DFT-PBEsol run on K₃MgZnBiO₆ in C2 finished: G_H = 46.54 GPa, aggregate Young's modulus Y (VRH) = 119.1 GPa, Poisson's ratio ν_H in the Hill approximation = 0.279, polycrystalline P-wave velocity = 5.396 km s⁻¹, shear sound speed (polycrystalline) = 2.987 km s⁻¹
DFT-HSE06 run on CsVCl₆ in C2/m (remark: doubtful) finished: conduction-band effective mass = 2.85 m₀
r2SCANh run on Cu₂InGaSe₄ in I-42m finished: calculated VBM–CBM gap = 0.77 eV
DFT-HSE06 run on Y₂ScSi₆ in P6/mmm (remark: without LO-TO splitting) finished: top zone-centre optical mode = 465 cm⁻¹
DFT-HSE06 run on RbCl₂ in C2/m finished: calculated VBM–CBM gap = 4.16 eV
DFT-PBEsol run on Pt₂IrCu₃ in P4/mmm finished: mean density of states in a window of roughly ±0.2 eV centred on E_F = 1.220 states/eV per atom, G_H = 74.47 GPa, aggregate Young's modulus Y (VRH) = 202.4 GPa, elastic stiffness constant C11 = 371.5 GPa, elastic stiffness constant C12 = 171.8 GPa, elastic stiffness constant C13 = 207.4 GPa
HISS+SOC run on NbV2CN2 in Amm2 finished: calculated VBM–CBM gap = 0.00 eV
DFT-r2SCAN run on NiGa₂Se₄ in P-42m (remark: doubtful: the run may have ended in a false, metastable or unconverged electronic or spin state; without LO-TO splitting) finished: top zone-centre optical mode = 273 cm⁻¹